Computed values

| Formula | Space group | Functional | Largest atomic moment [μB] | Magnetisation [T] | Size of the spin polarisation at Fermi level [%] | Lead of parallel spins over the best other order [meV per magnetic atom] |
|---|---|---|---|---|---|---|
| MnSi2 | P4/mmm | OFR2 | 0.64 | 0.00 | 0.00 | -12 |